Computed values

According to DFT-PBEsol, Ti3GaO6 (space group R3) has a density of states within about 0.2 eV of the Fermi level of 0.624 states/eV per atom, a spin polarisation near the Fermi level of 8.28 % and a largest spin moment on one atom of 0.263 μB.